Computed values

When an O atom (neighbours Ga at 2.05 Å (which has 6 O), Zn at 2.05 Å (5 O), Ga at 2.09 Å (4 O), In at 2.15 Å (5 O); 2.85 Å from the defect) at an O vacancy (charge 0; the missing O was bonded to 2 Ga and 1 Zn; nearest metals Ga at 1.6 Å, Zn at 1.6 Å, Ga at 1.7 Å, Zn at 3.1 Å and In at 3.3 Å) in amorphous InGaZnO4 is calculated with r2SCAN with half a core hole (remark: such values missed their lab check; a learned potential made the glass), the shift of the onset of the O K-edge absorption (relative to the same atom without the defect) is -0.29 eV and the shift of the centroid of the O K-edge absorption (relative to the same atom without the defect) is -0.22 eV.